{"formula": "uranyl oxide (UO3)", "sg": "P212121, orthorhombic", "case": "(100) surface plane, film thickness 7.8 Å", "xc": "hybrid DFT (HSE06)", "mean distance to the nearest neighbour [Å]": 1.876, "distance between the film's outermost nuclei [Å]": 7.725, "shortest distance between two atoms [Å]": 1.746}
{"formula": "PdFeNb2", "sg": "P4/mmm, tetragonal", "xc": "DFT (PBEsol)", "bulk modulus [GPa]": 218}
{"formula": "ThCl4", "sg": "I41/a", "case": "(100) surface, 6.4 Å film", "xc": "HISS", "remark": "doubtful: the cells may differ in a second way, such as a distortion that only some of them made, so their differences needn't come from the stated change", "ionization potential [eV]": 9.77}
{"formula": "CaIrCoSi2", "sg": "I-4m2", "case": "(100) surface, 5.9 Å film", "xc": "hybrid DFT (HSE06)", "density of states within about 0.2 eV of the Fermi level [states/eV per atom]": 0.496}
{"formula": "Fe2LaSi", "sg": "R3m, rhombohedral", "case": "neutral antisite Si on the Fe sublattice (site 1 of 2), 32-atom supercell", "xc": "r2SCAN+rVV10", "density of states within about 0.4 eV of the Fermi level [states/eV per atom]": 0.720, "spin polarisation near the Fermi level [%]": -25.59, "largest spin moment on one atom [μB]": 2.567}
{"formula": "Ti7ScAs8", "sg": "Cm, monoclinic", "xc": "DFT (r2SCAN)", "volume [Å³ per atom]": 17.7}
{"formula": "NiCoMn2(100)", "sg": "I-4m2, tetragonal", "case": "film thickness 3.5 Å", "xc": "DFT (PBEsol)", "density of states within about 0.2 eV of the Fermi level [states/eV per atom]": 0.867, "spin polarisation near the Fermi level [%]": -44.26, "largest spin moment on one atom [μB]": 3.807}
{"formula": "TaWS4", "sg": "Pmmn", "case": "neutral S vacancy (next to 2 Ta and 1 W), 24-atom cell, from the pure elements", "xc": "MACE-MPA-0 (machine-learned potential)", "remark": "doubtful: it includes the strain energy of another functional's geometry", "defect formation energy [eV]": 2.81}